| Crystal | System | Method | Remark | Result |
|---|---|---|---|---|
| initially clean, siloxane-terminated α-quartz SiO₂(0001) with 0.7 O/nm² replaced by Cl (2 Cl per O) | reaction O(surface) + Cl2(g) → 2 Cl(surface) + 1/2 O2(g), 1.44 nm² surface cell | RPBE//r²SCAN+rVV10 | not checked against measurements | mean reaction energy (from zero up to this coverage) 1.19 eV |
| a-InGaZnO₄ at a low density of 5.24 g/cm³ | O atom (bonded to 2 In, 1 Ga and 1 Zn; 3.21 Å from the defect) at interstitial H (charge -1; as a hydroxyl; nearest metals Zn at 2.6 Å, In at 2.7 Å, In at 2.7 Å, Ga at 3.0 Å and Ga at 3.3 Å) | r2SCAN | not checked against measurements; a learned potential made the glass; metals trap two of the electrons, and in HSE06 such forms are almost never as stable as charge +1; includes a lasting rearrangement of the glass; without the cell's charged background, about 0.2 eV higher per unit of positive charge; with the core hole its sign may differ | initial-state O 1s binding-energy shift (relative to its element's mean in the defect-free film) -0.23 eV; initial-state O 1s binding-energy shift (relative to the same atom without the defect) -0.32 eV |
| Ru(CO)₄/Ru(0001) adsorption system | - | detailed balance with unit sticking on optB88-vdW//rev-vdW-DF2 | the same calculation in rev-vdW-DF2 missed its lab check on binding energies; some starts fell apart, so it may be short-lived | log10 of the desorption rate constant in s⁻¹ (200 °C) -22.1; log10 of the desorption rate constant in s⁻¹ (300 °C) -14.8; log10 of the desorption rate constant in s⁻¹ (400 °C) -9.8 |
| m-HfO₂ (100) slab in vacuum (P21/c, 6 cation layers) | biaxial strain ε = +3%, bare surfaces | r²SCAN+rVV10 | this method missed its lab check | change from the bulk in the spacing between cation layers 1 and 2 (counted from the surface, mean of both faces) -2.4 %; change from the bulk in the spacing between cation layers 2 and 3 (counted from the surface, mean of both faces) 0.1 %; change from the bulk in the spacing between cation layers 3 and 4 (counted from the surface, mean of both faces) -0.2 % |
| Si(110), with one F on each top Si atom | etch step (*Si)(*SiF)2SiF + F(g) → (*SiF)2SiF2 + *Si• (F• breaking the Si-Si back bond), 1.25 nm² cell | r²SCAN+rVV10 | - | zero-point correction to the reaction energy (from the separated reactants to the product) 0.06 eV |